Simulation summary

Q: What does DD-PBE0 on HSE06 geometries give for a titanium vacancy defect (Vac_Ti) in anatase titania [I4_1/amd] (charge 0, spin 1, about C1 symmetry, nucleus: O with 1 O at 1.21 Å, part of the defect and with the most spin) (remark: the state is in doubt)?
A: The ¹⁷O isotropic hyperfine coupling constant is -29.7 MHz, the A_dip(¹⁷O) (A∥ = A_iso + 2A_dip) is 47.2 MHz, the ¹⁷O C_Q is -8.63 MHz and the spin density integrated over the atom's Voronoi cell is 1.010 electrons.

Q: What does r2SCAN with HSE06 band edges give for substitutional rhodium on the aluminum site (Rh_Al) in alpha-aluminum oxide [R-3c]?
A: The E_ZPL (hole capture, initial charge -1) is 5.58 eV, the reorganisation energy λ for hole capture by a centre of charge -1 is 1.49 eV, the average phonon energy ⟨ħω⟩ for hole trapping at a defect of charge -1 is 77 meV, the lower bound on the Huang–Rhys factor S for hole capture in charge state -1 is 19.3, the classical energy barrier for hole capture by multiphonon emission at charge -1 is 2.80 eV and the spectral width of the emission at T = 300 K (h⁺ capture, initial q = -1) is 0.84 eV.

Task: estimate the HSE06 on r2SCAN geometries result for an O atom (neighbours Ga at 1.89 Å (which has 5 O), Ga at 1.89 Å (5 O), In at 2.21 Å (6 O); 2.42 Å from the defect) at interstitial H (charge -1; as H on metal; nearest metals Zn at 1.6 Å, Ga at 1.9 Å, Zn at 2.3 Å, Ga at 2.8 Å and Ga at 3.0 Å) in amorphous InGaZnO_x (In/Ga/Zn molar ratio 2/3/1) (remark: such values missed their lab check; a learned potential made the glass; usually not the lowest form at this charge).
Answer: ¹⁷O quadrupolar coupling constant C_Q -3.98 MHz and EFG tensor asymmetry 0.61

Task: estimate the r2SCAN+rVV10 result for monoclinic (P21/c) HfO2 with Ti on 12.5% of the cation sites (stress-free, one quasi-random Hf28Ti4O64 cell) (remark: not checked against measurements).
Answer: energy referenced to the polar Pca21 structure -51.5 meV per formula unit

Q: What does transition-state theory on r2SCAN+rVV10 (no better than guessing on published processes) give for the initial uptake of tricarbonyl(cycloheptatriene)molybdenum after the inhibitor butanethiol (100 Pa; a full layer wherever it stays) on bare TiN(100) against amorphous SiO2 terminated by 4.1 OH per nm² (precursor partial pressure 10 Pa) (remark: this method missed its lab check on sticking probabilities; first steps on ideal surfaces, not a film's selectivity; one patch of a glass that a learned potential made; the slab has a lower form; this approach missed its lab check on selectivity; uptake on SiO2 may be too low; uptake on TiN(100) may be too low)?
A: The log10 of the uptake rate ratio, TiN(100) versus SiO2, 150 °C is -57.8.

Q: What does ωB97M-V/C-PCM//B3LYP-D4 give for the aqueous cleavage of the As-O bond of As(OH)2-OAs(OH)2 (a cluster model of the native oxide of a III-V compound of As) by water (extra explicit H2O: 3, medium: pure water, mechanism: direct with no adduct, not the lowest path found) (remark: this method missed its lab check)?
A: The Δ‡G at 25 °C (greatest increase from the reactants or any preceding local minimum) is 93.9 kJ/mol.

Task: estimate the HSE result for carbon in an interstitial position (C_i) in zirconium dioxide (ZrO2) [P4_2/nmc] (Δμ_i = 0 for all elements, relative to the elemental phases) (remark: a lower state may be missing; not checked against measurements).
Answer: formation energy ΔE_f with the Fermi level at the center of the bandgap 2.36 eV, stable charge state q at midgap E_F 4 e, defect formation energy of the +4 charge state for E_F at the valence band edge -9.12 eV, defect formation energy of the +2 charge state for E_F at the valence band edge -1.61 eV and defect formation energy of the 0 charge state for E_F at the valence band edge 6.46 eV

Q: What does transition-state theory on ωB97M-V//r2SCAN+rVV10 give for NH3 adsorbed on a full inhibitor layer of (dimethylamino)trimethylsilane (bound by SiMe3(NMe2) + H* → SiC3H9* + C2H7N; 0.7 per nm²) on methyl-terminated amorphous SiO2 with residual OH (2.8 Si-CH3 and 1.4 OH per nm²), a model of SiOCH (1.45 nm² periodic slab, gas held at 10 Pa) (remark: r2SCAN+rVV10 missed its lab check on layers' densities and losses; one patch of a glass that a learned potential made; the slab may have a lower form)?
A: The log₁₀ of the equilibrium fractional surface coverage of the undissociated molecule at 250 °C, reactions excluded is -6.9.